Calculated properties

PBE predicts that NiZr5Sb3 (P63/mcm) has a heat of formation of -0.7 eV per atom.
PBE predicts that RuTiSi2 (Pmn21) (remark: doubtful: it includes the strain energy of another functional's geometry) has a heat of formation of -0.6 eV per atom.
LDA gives Pd3NiSi8 (Cmmm) a heat of formation of -0.3 eV per atom.
LDA predicts that Zr2MoN3 (P-3m1) has a heat of formation of -1.6 eV per atom.
PBEsol gives WRuCN (P3m1) a heat of formation of 0.0 eV per atom.
SevenNet-0 (machine-learned potential) gives Hf2NO (R-3m) a heat of formation of -2.0 eV per atom.
PBE gives ReSSe (P-6m2) (remark: doubtful: it includes the strain energy of another functional's geometry) a heat of formation of -0.2 eV per atom.
PBE predicts that Co5HoSi (P63/mmc) has a heat of formation of -0.2 eV per atom.
PBEsol predicts that HfGa2SrO6 (Imm2) has a heat of formation of -2.5 eV per atom.
PBEsol gives Rb2TeBrF6 (Fm-3m) a heat of formation of -2.0 eV per atom.
vdW-DF-cx gives Ga4K4SSe7 (P3m1) (remark: doubtful: it includes the strain energy of another functional's geometry) a heat of formation of -0.1 eV per atom.
PET-MAD-S 1.6 (machine-learned potential) gives Bi2AlGa (P3m1) a heat of formation of 0.0 eV per atom.
PBEsol predicts that Cr2OSeI2 (Pmm2) (remark: doubtful: it includes the strain energy of another functional's geometry) has a heat of formation of -0.7 eV per atom.
PBEsol predicts that InScYN3 (Cmcm) has a heat of formation of -1.4 eV per atom.
LDA predicts that SnGe2Te3 (C2/m) has a heat of formation of -0.1 eV per atom.
PBE gives GaYN2 (R-3m) (remark: doubtful: it includes the strain energy of another functional's geometry) a heat of formation of -0.8 eV per atom.
revPBE gives FeCoB (Fmmm) (remark: doubtful: it includes the strain energy of another functional's geometry) a heat of formation of -0.3 eV per atom.
PBE+D3(BJ) gives Li2MgBi (P4/mmm) a heat of formation of -0.4 eV per atom.
PBE predicts that Co2Si (P63/mmc) (remark: doubtful: it includes the strain energy of another functional's geometry) has a heat of formation of -0.3 eV per atom. When Co2Si (Pnma) is measured, the formation enthalpy is -115 kJ/mol (298 K).
PBEsol gives Ga5SbP4As2 (Cm) a heat of formation of -0.2 eV per atom.
PBE gives ZrHfSr2O6 (P4/mmm) (remark: doubtful: it includes the strain energy of another functional's geometry) a heat of formation of -3.5 eV per atom.
PBEsol gives RbLaPdO3 (Imm2) a heat of formation of -1.9 eV per atom.
PBE+D3(BJ) predicts that WPI (P-6m2) has a heat of formation of 0.2 eV per atom.
PET-MAD-S 1.6 (machine-learned potential) gives In3AsSb2 (Imm2) a heat of formation of -0.3 eV per atom.
rev-vdW-DF2 predicts that MoO3-II (P21/m) has a heat of formation of -2.1 eV per atom. In experiments on MoO3 (Pnma), the formation enthalpy is -755 kJ/mol (298 K).
SevenNet-l3i5 (machine-learned potential) predicts that pyrochlore Re2Cd2O7 has a heat of formation of -1.3 eV per atom.
PET-OMat-S (machine-learned potential) predicts that NbHfRu4Si4 (P4/mmm) has a heat of formation of -0.5 eV per atom.
PET-OMat-S (machine-learned potential) predicts that In3Ge2 (R-3m) (remark: doubtful: it includes the strain energy of another functional's geometry) has a heat of formation of 0.2 eV per atom.
PBEsol predicts that Ge3ZrTi2O9 (P4/mmm) has a heat of formation of -2.0 eV per atom.
PBE gives FePdB2 (Amm2) a heat of formation of -0.1 eV per atom.
MACE-MPA-0 (machine-learned potential) gives Nb2PbCaO6 (P4mm) a heat of formation of -2.5 eV per atom.
PET-OMAD-S (machine-learned potential) predicts that a sheet of GeBi2STe3 has a heat of formation of -0.2 eV per atom.